[DFT (r2SCAN)] Co21Ga1.5Cr0.5B6 (Fm-3m), random solid solution: average first-neighbour Co–Ga interatomic distance = 2.37 angstrom, average first-neighbour Co–Cr interatomic distance = 2.34 angstrom
[DFT (r2SCAN)] Co0.133Al0.867P (F-43m), random solid solution (remark: Its Co was calculated without spin, though such an ion may have a moment. In our three tests the state with spin was the lower, so these values may be a wrong state's): average first-neighbour Al–P interatomic distance = 2.37 angstrom, average first-neighbour Co–P interatomic distance = 2.19 angstrom
[DFT (r2SCAN)] Nb3Te0.75Ga0.25 (Pm-3n), random solid solution: average first-neighbour Nb–Te interatomic distance = 2.94 angstrom, average first-neighbour Nb–Ga interatomic distance = 2.90 angstrom
[DFT (r2SCAN)] Sb0.5Bi0.5O2 (C2/c), random solid solution: average first-neighbour Bi–O interatomic distance = 2.16 angstrom, average first-neighbour Sb–O interatomic distance = 2.04 angstrom
[DFT (r2SCAN)] Nb0.75V0.25B2 (P6/mmm), random solid solution: average first-neighbour V–B interatomic distance = 2.39 angstrom, average first-neighbour Nb–B interatomic distance = 2.42 angstrom
[r2SCAN+rVV10] V0.062Ge0.938S (Pnma), random solid solution: average first-neighbour Ge–S interatomic distance = 2.43 angstrom, average first-neighbour V–S interatomic distance = 2.46 angstrom
[r2SCAN+rVV10] AgInSe0.75S1.25 (I-42d), random alloy: average first-neighbour Ag–Se interatomic distance = 2.66 angstrom, average first-neighbour Ag–S interatomic distance = 2.53 angstrom, average first-neighbour In–Se interatomic distance = 2.58 angstrom, average first-neighbour In–S interatomic distance = 2.48 angstrom
[DFT (r2SCAN)] GaP0.031N0.969 (F-43m), random solid solution: average first-neighbour Ga–N interatomic distance = 1.95 angstrom, average first-neighbour Ga–P interatomic distance = 2.21 angstrom
[DFT (r2SCAN)] SrCu0.75Ag0.25As (P63/mmc), random solid solution: average first-neighbour Ag–As interatomic distance = 2.60 angstrom, average first-neighbour Cu–As interatomic distance = 2.46 angstrom
[DFT (r2SCAN)] Fe0.5Co0.5Al (Pm-3m), random solid solution: average first-neighbour Co–Al interatomic distance = 2.46 angstrom, average first-neighbour Fe–Al interatomic distance = 2.50 angstrom
[DFT (r2SCAN)] Cu2Zn0.375Mg0.625SiS4 (Pmn21), random alloy: average first-neighbour Zn–S interatomic distance = 2.36 angstrom, average first-neighbour Mg–S interatomic distance = 2.45 angstrom
[DFT (r2SCAN)] Y3In3WO12 (R-3), random solid solution: average first-neighbour Y–O interatomic distance = 2.29 angstrom, average first-neighbour In–O interatomic distance = 2.22 angstrom
[r2SCAN+rVV10] Mg0.625Zn0.375Se (P63mc), random alloy: average first-neighbour Mg–Se interatomic distance = 2.56 angstrom, average first-neighbour Zn–Se interatomic distance = 2.46 angstrom
[DFT (r2SCAN)] Sc0.25V0.75B2 (P6/mmm), random solid solution: average first-neighbour V–B interatomic distance = 2.34 angstrom, average first-neighbour Sc–B interatomic distance = 2.37 angstrom
[DFT (r2SCAN)] Al0.117In0.883N (P63mc), random solid solution: average first-neighbour In–N interatomic distance = 2.16 angstrom, average first-neighbour Al–N interatomic distance = 1.93 angstrom
[r2SCAN+U] Sr3VRuO7 (I4/mmm), random solid solution: average first-neighbour V–O interatomic distance = 1.93 angstrom, average first-neighbour Ru–O interatomic distance = 1.97 angstrom